Simulation summary

## K2PtU3O12 in R-3m, no. 166
r2SCAN shifted to the HSE06 gap results
photon energy at which the direct absorption coefficient reaches 1 μm⁻¹: 3.49 eV
computed E_onset − Eg: 0.51 eV
photon energy at which the direct absorption coefficient reaches 10 μm⁻¹: 3.71 eV
coefficient of direct absorption for 589 nm light: 0.00 per μm
ideal solar cell efficiency for a 0.5 μm thick absorber with direct absorption only: 1.7 %

## diaspore (AlO(OH))
r2SCAN shifted to the HSE06 gap results
photon energy at which the direct absorption coefficient reaches 1 μm⁻¹: 7.94 eV
computed E_onset − Eg: 0.30 eV
photon energy at which the direct absorption coefficient reaches 10 μm⁻¹: 8.53 eV
coefficient of direct absorption for 589 nm light: 0.00 per μm
ideal solar cell efficiency for a 0.5 μm thick absorber with direct absorption only: 0.0 %

## Mn(SCN)2 in C2/m, no. 12
r2SCAN+rVV10 shifted to the HSE06 gap results
photon energy at which the direct absorption coefficient reaches 1 μm⁻¹: 3.91 eV
computed E_onset − Eg: 0.21 eV
photon energy at which the direct absorption coefficient reaches 10 μm⁻¹: 3.96 eV
coefficient of direct absorption for 589 nm light: 0.00 per μm
ideal solar cell efficiency for a 0.5 μm thick absorber with direct absorption only: 0.1 %

## C24H32N6NiO12 in P-1, no. 2
r2SCAN+rVV10 shifted to the HSE06 gap results
photon energy at which the direct absorption coefficient reaches 1 μm⁻¹: 4.85 eV
computed E_onset − Eg: 0.70 eV
photon energy at which the direct absorption coefficient reaches 10 μm⁻¹: 4.90 eV
coefficient of direct absorption for 589 nm light: 0.00 per μm
ideal solar cell efficiency for a 0.5 μm thick absorber with direct absorption only: 0.0 %

## C2H7BF4N4O in P21/c, no. 14
r2SCAN+rVV10 shifted to the HSE06 gap results
photon energy at which the direct absorption coefficient reaches 1 μm⁻¹: 6.64 eV
computed E_onset − Eg: 0.02 eV
photon energy at which the direct absorption coefficient reaches 10 μm⁻¹: 6.64 eV
coefficient of direct absorption for 589 nm light: 0.00 per μm
ideal solar cell efficiency for a 0.5 μm thick absorber with direct absorption only: 0.0 %

## C10H8CoN8O2 in P-1, no. 2
r2SCAN+rVV10 shifted to the HSE06 gap results
photon energy at which the direct absorption coefficient reaches 1 μm⁻¹: 3.15 eV
computed E_onset − Eg: 0.21 eV
photon energy at which the direct absorption coefficient reaches 10 μm⁻¹: 3.60 eV
coefficient of direct absorption for 589 nm light: 0.00 per μm
ideal solar cell efficiency for a 0.5 μm thick absorber with direct absorption only: 3.2 %

## KBe2MoF8 in R-3, no. 148
r2SCAN+U shifted to the HSE06 gap results
photon energy at which the direct absorption coefficient reaches 1 μm⁻¹: 6.97 eV
computed E_onset − Eg: 2.37 eV
photon energy at which the direct absorption coefficient reaches 10 μm⁻¹: 7.17 eV
coefficient of direct absorption for 589 nm light: 0.00 per μm
ideal solar cell efficiency for a 0.5 μm thick absorber with direct absorption only: 0.0 %

## LiHgBr3 in Cmc21, no. 36
r2SCAN+rVV10 shifted to the HSE06 gap results
photon energy at which the direct absorption coefficient reaches 1 μm⁻¹: 2.98 eV
computed E_onset − Eg: 0.09 eV
photon energy at which the direct absorption coefficient reaches 10 μm⁻¹: 3.74 eV
coefficient of direct absorption for 589 nm light: 0.00 per μm
ideal solar cell efficiency for a 0.5 μm thick absorber with direct absorption only: 5.0 %

## Ba2CdWO6 in C2/m, no. 12
r2SCAN shifted to the HSE06 gap results
photon energy at which the direct absorption coefficient reaches 1 μm⁻¹: 4.85 eV
computed E_onset − Eg: 0.23 eV
photon energy at which the direct absorption coefficient reaches 10 μm⁻¹: 4.94 eV
coefficient of direct absorption for 589 nm light: 0.00 per μm
ideal solar cell efficiency for a 0.5 μm thick absorber with direct absorption only: 0.0 %

## Ba3MgPtO6 in R-3c
r2SCAN shifted to the HSE06 gap results
photon energy at which the direct absorption coefficient reaches 1 μm⁻¹: 4.53 eV
computed E_onset − Eg: 0.13 eV
photon energy at which the direct absorption coefficient reaches 10 μm⁻¹: 4.74 eV
coefficient of direct absorption for 589 nm light: 0.00 per μm
ideal solar cell efficiency for a 0.5 μm thick absorber with direct absorption only: 0.0 %

## C12H12NaO12Y in C2221
r2SCAN+rVV10 shifted to the HSE06 gap results
photon energy at which the direct absorption coefficient reaches 1 μm⁻¹: 4.47 eV
computed E_onset − Eg: 0.70 eV
photon energy at which the direct absorption coefficient reaches 10 μm⁻¹: 4.51 eV
coefficient of direct absorption for 589 nm light: 0.00 per μm
ideal solar cell efficiency for a 0.5 μm thick absorber with direct absorption only: 0.0 %

## Sr5(AsO4)3Cl in P63/m
r2SCAN shifted to the HSE06 gap results
photon energy at which the direct absorption coefficient reaches 1 μm⁻¹: 6.33 eV
computed E_onset − Eg: 0.38 eV
photon energy at which the direct absorption coefficient reaches 10 μm⁻¹: 6.97 eV
coefficient of direct absorption for 589 nm light: 0.00 per μm
ideal solar cell efficiency for a 0.5 μm thick absorber with direct absorption only: 0.0 %

## Ba2Sc2O5 in Pbam, no. 55
r2SCAN shifted to the HSE06 gap results
photon energy at which the direct absorption coefficient reaches 1 μm⁻¹: 4.77 eV
computed E_onset − Eg: 0.60 eV
photon energy at which the direct absorption coefficient reaches 10 μm⁻¹: 5.53 eV
coefficient of direct absorption for 589 nm light: 0.00 per μm
ideal solar cell efficiency for a 0.5 μm thick absorber with direct absorption only: 0.0 %

## Rb3SiS3 in C2/m, no. 12
r2SCAN+rVV10 shifted to the HSE06 gap results
photon energy at which the direct absorption coefficient reaches 1 μm⁻¹: 3.97 eV
computed E_onset − Eg: 0.25 eV
photon energy at which the direct absorption coefficient reaches 10 μm⁻¹: 4.50 eV
coefficient of direct absorption for 589 nm light: 0.00 per μm
ideal solar cell efficiency for a 0.5 μm thick absorber with direct absorption only: 0.0 %

## RbAuF2 in P63/mmc, no. 194
r2SCAN shifted to the HSE06 gap with spin–orbit coupling results
photon energy at which the direct absorption coefficient reaches 1 μm⁻¹: 5.44 eV
computed E_onset − Eg: 1.15 eV
photon energy at which the direct absorption coefficient reaches 10 μm⁻¹: 5.57 eV
coefficient of direct absorption for 589 nm light: 0.00 per μm
ideal solar cell efficiency for a 0.5 μm thick absorber with direct absorption only: 0.0 %

## Li2YCl5 in Cmcm
r2SCAN+rVV10 shifted to the HSE06 gap results
photon energy at which the direct absorption coefficient reaches 1 μm⁻¹: 6.10 eV
computed E_onset − Eg: 0.38 eV
photon energy at which the direct absorption coefficient reaches 10 μm⁻¹: 6.37 eV
coefficient of direct absorption for 589 nm light: 0.00 per μm
ideal solar cell efficiency for a 0.5 μm thick absorber with direct absorption only: 0.0 %

## C13H18N2O4 in Cc, no. 9
r2SCAN+rVV10 shifted to the HSE06 gap results
photon energy at which the direct absorption coefficient reaches 1 μm⁻¹: 4.11 eV
computed E_onset − Eg: 0.02 eV
photon energy at which the direct absorption coefficient reaches 10 μm⁻¹: 4.12 eV
coefficient of direct absorption for 589 nm light: 0.00 per μm
ideal solar cell efficiency for a 0.5 μm thick absorber with direct absorption only: 0.0 %

## CsRb2AsS4 in I-42m, no. 121
r2SCAN+rVV10 shifted to the HSE06 gap results
photon energy at which the direct absorption coefficient reaches 1 μm⁻¹: 3.81 eV
computed E_onset − Eg: 0.53 eV
photon energy at which the direct absorption coefficient reaches 10 μm⁻¹: 4.36 eV
coefficient of direct absorption for 589 nm light: 0.00 per μm
ideal solar cell efficiency for a 0.5 μm thick absorber with direct absorption only: 0.5 %

## Rb2Si3B2O10 in Fdd2, no. 43
r2SCAN shifted to the HSE06 gap results
photon energy at which the direct absorption coefficient reaches 1 μm⁻¹: 8.13 eV
computed E_onset − Eg: 0.82 eV
photon energy at which the direct absorption coefficient reaches 10 μm⁻¹: 9.00 eV
coefficient of direct absorption for 589 nm light: 0.00 per μm
ideal solar cell efficiency for a 0.5 μm thick absorber with direct absorption only: 0.0 %

## K2U3O8(TeO3)2 in P-1
r2SCAN shifted to the HSE06 gap results
photon energy at which the direct absorption coefficient reaches 1 μm⁻¹: 4.12 eV
computed E_onset − Eg: 0.25 eV
photon energy at which the direct absorption coefficient reaches 10 μm⁻¹: 4.46 eV
coefficient of direct absorption for 589 nm light: 0.00 per μm
ideal solar cell efficiency for a 0.5 μm thick absorber with direct absorption only: 0.0 %

## DyTmCu2O4 in P-3m1, no. 164
r2SCAN shifted to the HSE06 gap results
remark: 4f levels left out
photon energy at which the direct absorption coefficient reaches 1 μm⁻¹: 4.07 eV
computed E_onset − Eg: 0.10 eV
photon energy at which the direct absorption coefficient reaches 10 μm⁻¹: 4.12 eV
coefficient of direct absorption for 589 nm light: 0.00 per μm
ideal solar cell efficiency for a 0.5 μm thick absorber with direct absorption only: 0.0 %

## CaGe3Br8 in R-3m, no. 166
r2SCAN+rVV10 shifted to the HSE06 gap results
photon energy at which the direct absorption coefficient reaches 1 μm⁻¹: 3.46 eV
computed E_onset − Eg: 0.32 eV
photon energy at which the direct absorption coefficient reaches 10 μm⁻¹: 3.81 eV
coefficient of direct absorption for 589 nm light: 0.00 per μm
ideal solar cell efficiency for a 0.5 μm thick absorber with direct absorption only: 1.3 %

## La(CN2)F in P21/m, no. 11
r2SCAN shifted to the HSE06 gap results
photon energy at which the direct absorption coefficient reaches 1 μm⁻¹: 4.49 eV
computed E_onset − Eg: 0.30 eV
photon energy at which the direct absorption coefficient reaches 10 μm⁻¹: 4.90 eV
coefficient of direct absorption for 589 nm light: 0.00 per μm
ideal solar cell efficiency for a 0.5 μm thick absorber with direct absorption only: 0.0 %

## Na3NdTm2Se6 in C2/m, no. 12
r2SCAN+rVV10 shifted to the HSE06 gap results
remark: 4f levels left out
photon energy at which the direct absorption coefficient reaches 1 μm⁻¹: 3.51 eV
computed E_onset − Eg: 0.89 eV
photon energy at which the direct absorption coefficient reaches 10 μm⁻¹: 3.64 eV
coefficient of direct absorption for 589 nm light: 0.00 per μm
ideal solar cell efficiency for a 0.5 μm thick absorber with direct absorption only: 1.1 %